Simulation summary

We ran r2SCAN+rVV10 on a w-Al0.67Sc0.33N(0001) capacitor (Mo(110) electrodes, shorted, V = 0) (8 cation planes thick, ordered alloy with zigzag chains of the rarer cation, bcc Mo strained to fit the film, abrupt single-domain model, with 1/3 N removed and 1/3 O added for each outermost cation at its top interface, polarized toward the top interface, at the interface that the polarization points away from) (remark: not checked against measurements) and found that its areal density of contacts from the film's N to the electrode's Mo is 19.3 per nm², its shortest length of contacts from the film's N to the electrode's Mo is 2.07 Å, its mean length of contacts from the film's N to the electrode's Mo is 2.33 Å, its areal density of contacts from the film's Al to the electrode's Mo is 13.3 per nm², its shortest length of contacts from the film's Al to the electrode's Mo is 2.66 Å and its mean length of contacts from the film's Al to the electrode's Mo is 2.92 Å.

When atomic carbon on the stepped (10-15) surface of ruthenium (carbon coverage of 1.0 nm⁻², most stable position) is calculated with RPBE on rescaled rev-vdW-DF2 geometries (remark: the same calculation in rev-vdW-DF2 missed its lab check on pure metals), the adsorption energy (C taken from gaseous CH4 minus 2 H2, negative if exothermic) is 1.38 eV.

We ran r2SCAN-D4//ωB97X-D3(BJ) on the gas-phase reaction B(CH3)(NH2)2 + NH3 → B(NH2)3 + CH4 (remark: the same calculation in ωB97M-V missed its lab check on activation energies) and found that its activation enthalpy at 298 K (from separated reactants, singlet path) is 189.3 kJ/mol.

When vacancy-assisted Bi migration in NTi2 (space group #136) (substitutional on the Ti site, paired with V_Ti) is calculated with RPBE on r2SCAN geometries (remark: not checked against measurements; the host rearranges differently round the pair and the lone vacancy), the solute-vacancy binding energy (positive if they attract) is 2.59 eV.